Calculated properties

Compound; Space group; Case; Theory; Calculated band gap [eV]
tetragonal TaLaO4; P-4m2, no. 115; -; BLYP; 1.99
trigonal WMoInCsO8; P3m1, no. 156; -; HSEsol; 5.67
InGa3As3Sb; Cm; +4.5% uniaxial strain along [001]; DFT (PBEsol); 0.00
triclinic SrCsBr3; P1, no. 1; at a pressure of 1 GPa; HSE06@PBE; 5.39
orthorhombic VTaS5; Pmm2, no. 25; +2.25% shear, axes [100] and [010]; PBE+D3(BJ); 0.00
orthorhombic CrZr5N6; Pmmm, no. 47; in the Zr5TiN6 lattice; revPBE; 0.00
rhombohedral In3YO6; R3, no. 146; -; HSE06@PBE; 3.52
B1 HfC; -; (110) plane strained biaxially by -1%; WC; 0.00